Computed values

Task: estimate the DFT (r2SCAN) result for scandium incorporated on the zinc sublattice (Sc(Zn)) in ZnTe (total magnetic moment 0 μB for q = +1 and 1 μB for q = 0).
Answer: ΔQ (+1/0) 1.88 amu^½ Å and maximum ionic displacement between the +1 and 0 charge states 0.05 angstrom

Q: What does DD-PBE0 on HSE06 geometries give for Re on Al's site in α-Al2O3 (R-3c) (charge -1, spin 1/2, about C1 symmetry, nucleus: O with 3 Al at 1.81 to 1.93 Å and 1 Re at 2.09 Å, 2.09 Å from the atom with the most spin)?
A: The ¹⁷O isotropic hyperfine coupling constant is -2.14 MHz, the A_dip(¹⁷O) (A∥ = A_iso + 2A_dip) is -5.65 MHz, the quadrupolar coupling constant χ of oxygen-17 is 2.86 MHz and the N↑ − N↓ in the atom's Voronoi cell is 0.049 electrons.

Q: What does harmonic transition-state theory on RPBE//rev-vdW-DF2 give for the reaction Si2H6* → 2 SiH3* on Ni/Si-terminated NiSi(111) precovered with 8.6 CO per nm² (1.16 nm² cell) (remark: the surface itself rearranges; the saddle has no imaginary mode on a rigid slab; the layer rearranges into a higher form than its reference, and a lower one may exist; DFT didn't follow the whole path; the reactant is unbound in this method, so this means little)?
A: The log10(k1/s⁻¹), forward step, T = 200 °C is -22.7, the log10(k1/s⁻¹), forward step, T = 300 °C is -17.0 and the log10(k1/s⁻¹), forward step, T = 400 °C is -13.1.

Task: estimate the G0W0@ωB97X-D3(BJ)//ωB97X-D3(BJ) result for gaseous C6H6 (name: benzene).
Answer: negative of the energy of occupied level 7 relative to vacuum, counted from the highest, degenerate levels grouped 17.6 eV and negative of the energy of occupied level 8 relative to vacuum, counted from the highest, degenerate levels grouped 19.8 eV

Task: estimate the DD-r2SCAN result for chromium incorporated on the zinc sublattice (Cr(Zn)) in ZnSe (total magnetic moment 4 μB for q = 0 and 5 μB for q = -1) (remark: such values missed their lab check).
Answer: vertical emission energy for radiative electron capture at charge state 0 0.30 eV, vertical photoionization energy for electron emission from charge state -1 0.74 eV, vertical emission energy for radiative hole capture at charge state -1 2.07 eV and vertical valence-band-to-defect transition energy, initial charge 0 2.51 eV

Q: What does RPBE on rescaled r2SCAN geometries give for the substitutional Ag-P pair (both on Cu sites) in Cu (Fm-3m) (supercell of 108 sites, pair distance 3.61 Å, ideal sites 3.57 Å apart, 4 shared host neighbours) (remark: the same calculation in r2SCAN missed its lab check on indium's pairs in Cu and Ag)?
A: The binding energy Eb (positive values indicate an attractive interaction) is 0.000 eV.

Q: What does rev-vdW-DF2 give for SiHI2 adsorbate on the Si-terminated (011) surface of PtSi (axis setting b < a < c) precovered with 6.3 I atoms per nm² (lateral cell area: 1.58 nm²) (remark: this method missed its lab check on clean surfaces)?
A: The E_form (ref. HI(g), SiH4(g), H2(g)) is -1.10 eV and the shift in adsorption energy vs. the clean surface (positive if weaker) is 1.55 eV.

Task: estimate the ωB97X-D3(BJ) result for the reaction of gaseous Pt(CH3)2(cod) with SiCl4 to give Pt(CH3)(cod)Cl and SiCl3CH3 (cod: 1,5-cyclooctadiene).
Answer: entropy of activation at 298 K with respect to the free reactants (singlet channel, 1 bar standard state) -180.5 J/(mol K) and zero-point energy of the singlet transition state relative to the separated reactants 4.1 kJ mol⁻¹